Calculations on Ag3MnBr8 in C2/m with r²SCAN+U+rVV10 yield a calculated E_gap of 0.0 eV.

With DFT-HSE06, we obtain for O vacancy in BaBPO5 in P3221 (site 3b at 0.96 0 1/6) (remark: further charges may be stable) a (2+/0) level relative to the valence band maximum of 3.65 eV and a (2+/0) level's depth below the conduction band minimum of 3.88 eV.